Calculated properties

| Crystal | System | Method | Remark | (+2/+1) charge transition level above the VBM of amorphous InGaZnO4 [eV] | Trap depth below the conduction band of amorphous InGaZnO4, +2/+1 transition [eV] | (+2/+1) charge transition level above the VBM of amorphous SiO2 [eV] | Trap depth below the conduction band of amorphous SiO2, +2/+1 transition [eV] |
|---|---|---|---|---|---|---|---|
| oxygen vacancy near the a-SiO2/a-InGaZnO4 interface (model 2) | site with 1 Ga, 1 In and 1 Zn neighbors in amorphous InGaZnO4, 2.3 Å away from interface 1 | HSE06 hybrid DFT | one site in one model; one charge is only metastable; the defect moves or rebonds away from this site; not converged with the cell's size; an unsure charge correction; a lower structure may be missing; this method missed its lab check | 4.73 | -2.10 | 6.19 | 1.29 |